Simulation summary

SevenNet-0 (machine-learned potential) run on In3Al2P2Sb3 (R3m), -3% biaxial strain in the (0001) plane finished: cell volume per atom = 29 Å³/atom
GFN1-xTB (tight binding) run on Ge₂Si₃Sn₅ (Imm2, No. 44), -1.6% biaxial strain parallel to (100) finished: cell volume per atom = 27 Å³/atom
r²SCAN run on La₅O₉Y (P31m, No. 157) finished: cell volume per atom = 16 Å³/atom
MACE-MPA-0 (machine-learned potential) run on LaO₄Sb (I4₁/a, No. 88) finished: cell volume per atom = 15 Å³/atom